Simulation summary

When Ti8Si5Ge3 (space group P2/m) is calculated with DFT-PBEsol, the D(E) averaged from about 0.4 eV below to about 0.4 eV above EF is 0.577 states/eV per atom.